DFT results

We ran Tersoff (force field) on 4H-SiC in P63mc (-1.6% biaxial strain in the (0001) plane) and found that its energy relative to the unstrained cell is 10.20 meV/atom and its mean in-plane stress, positive in tension is -10.11 GPa.
When Ge5Si in No. 44 (-1% axial strain in the [100] direction) is calculated with PET-MAD-S 1.6 (machine-learned potential), the energy relative to the unstrained cell is 0.773 meV/atom and the uniaxial stress, positive in tension is -1.102 GPa.
We ran MACE-MPA-0 (machine-learned potential) on a 2D sheet of PbMnCl2I2 (both in-plane lattice constants changed by +1.2%) and found that its energy relative to the unstrained cell is 1.513 meV/atom and its mean in-plane stress, positive in tension is 0.384 N/m.
When Y2ScInN4 in No. 12 ((100) in-plane biaxial strain of +2%) is calculated with LDA, the energy relative to the unstrained cell is 12.68 meV/atom and the mean in-plane stress, positive in tension is 7.728 GPa.
When Ba2PbSn3O9 in No. 123 (shear strain of +3.6% between the [100] and [001] directions) is calculated with PET-MAD-S 1.6 (machine-learned potential), the energy relative to the unstrained cell is 5.278 meV/atom and the shear stress is 3.367 GPa.
When NaP2BiSe6 in No. 4 ((001) in-plane biaxial strain of +1%) is calculated with MACE-MPA-0 (machine-learned potential), the energy relative to the unstrained cell is 0.374 meV/atom and the mean in-plane stress, positive in tension is 0.215 GPa.
When TaMn2 in No. 194 ((10-10) plane strained biaxially by -3%, remaining dimensions unchanged) is calculated with MACE-MPA-0 (machine-learned potential), the energy relative to the unstrained cell is 37.89 meV/atom and the mean in-plane stress, positive in tension is -17.16 GPa.
We ran PET-OMat-S (machine-learned potential) on Al4P3As in No. 38 ((001) plane strained biaxially by -3.6%, remaining dimensions unchanged) and found that its energy relative to the unstrained cell is 33.12 meV/atom and its mean in-plane stress, positive in tension is -7.378 GPa.
When LiGaAsCl in No. 24 ((010) in-plane biaxial strain of +1%) is calculated with PBEsol, the energy relative to the unstrained cell is 0.529 meV/atom and the mean in-plane stress, positive in tension is 0.424 GPa.
When SiGe5N8 in No. 6 (+1.5% axial strain in the [001] direction) is calculated with r2SCAN, the energy relative to the unstrained cell is 2.007 meV/atom and the uniaxial stress, positive in tension is 3.655 GPa.
We ran LDA on a 2D sheet of BiSbSe3 (both in-plane lattice constants changed by +1%) and found that its energy relative to the unstrained cell is 1.677 meV/atom and its mean in-plane stress, positive in tension is 0.938 N/m.
We ran PBE on a 2D sheet of MoS2 (both in-plane lattice constants changed by +1%) and found that its energy relative to the unstrained cell is 2.343 meV/atom and its mean in-plane stress, positive in tension is 1.372 N/m.
We ran PET-OMAD-S (machine-learned potential) on WSn3S8 in No. 166 ((0001) in-plane biaxial strain of -0.8%) and found that its energy relative to the unstrained cell is 0.598 meV/atom and its mean in-plane stress, positive in tension is -0.534 GPa.
When 2H-GaSb (-1% axial strain in the [11-20] direction) is calculated with SevenNet-0 (machine-learned potential), the energy relative to the unstrained cell is 0.425 meV/atom and the uniaxial stress, positive in tension is -0.450 GPa.
We ran LDA on WMoTe4 in No. 187 ((0001) in-plane biaxial strain of -1.6%) and found that its energy relative to the unstrained cell is 7.074 meV/atom and its mean in-plane stress, positive in tension is -2.894 GPa.
We ran PET-OMat-S (machine-learned potential) on HFeSe2 in No. 58 ((001) plane strained biaxially by +2%, remaining dimensions unchanged) and found that its energy relative to the unstrained cell is 8.090 meV/atom and its mean in-plane stress, positive in tension is 4.211 GPa.